Simulation summary

We ran r²SCAN-D4//ωB97X-D3(BJ) on an intermediate species in the vapor-phase ligand exchange of BCl3 with BH3 producing BHCl2 and BH2Cl (singlet state, old and new bonds both present) (remark: not checked against measurements) and found that its enthalpy at 298 K relative to the separated reactants is -50.0 kJ/mol. When the reaction O-H* + SiH(NMe2)3 → O-Si(NMe2)3* + H2 (SiH(NMe2)3 = tris(dimethylamino)silane) on amorphous SiO2 surface bearing 4.1 OH groups per nm² (lateral cell area 1.45 nm², under 10 Pa of gas) is calculated with transition-state theory on HSE06-D3(BJ)//r²SCAN+rVV10 (remark: r2SCAN+rVV10 missed its lab check on sticking probabilities; one patch of a glass that a learned potential made; the slab has a lower form; with estimated vibrations), the log10 of the net rate per site in s⁻¹, ignoring competing reactions (150 °C) is -9.2, the log10 of the net rate per site in s⁻¹, ignoring competing reactions (250 °C) is -8.1, the log10 of the net rate per site in s⁻¹, ignoring competing reactions (350 °C) is -7.3 and the log10 of the net rate per site in s⁻¹, ignoring competing reactions (450 °C) is -6.8.